Computed values

When N replacing O (site 1 of 2) in NaO (disodium peroxide) [P31m] (1 out of 18) is calculated with DFT-r2SCAN, the net spin moment of the cell is 1 μB.